Simulation summary

crystal	case	method	theoretical ε(lowest unoccupied) − ε(highest occupied) [eV]
monoclinic H$_2$CdO$_2$	Ag at the Cd position, on 1 of 6 sublattice sites	GW (G₀W₀@HSE06)	3.374